DFT results

| Crystal | Symmetry | Case | Method | Remark | Surface energy γ [J m-2] |
|---|---|---|---|---|---|
| SrNi2Ga2 | I4/mmm | (101) surface, 11.5 Å film | SevenNet-0 (machine-learned potential) | - | 0.82 |
| ZrNb2Mo2 | Cmcm | (001) surface, 7.0 Å film | BEEF-vdW | doubtful: it includes the strain energy of another functional's geometry | 2.31 |
| Nb8Mn | I4/mmm | (100) surface, 4.8 Å film | PBEsol | - | 2.58 |
| LaCoC | P21/c | (010) surface, 9.3 Å film | HSE06 | doubtful: it includes the strain energy of another functional's geometry | 1.20 |
| SrPdAgSi2 | I-4m2 | (100) surface, 8.7 Å film | LDA | doubtful: it includes the strain energy of another functional's geometry | 1.18 |
| barium chromate(VI) | I41/amd | (100) surface, 11.7 Å film | HSE06 | - | 0.22 |
| ordered Cd0.4Zn0.6S0.8Se0.2 | Imm2 | (010) surface, 7.9 Å film | HSE06 | - | 0.40 |
| MnCo | Pmma | (100) surface, 7.8 Å film | LDA | doubtful: it includes the strain energy of another functional's geometry | 3.46 |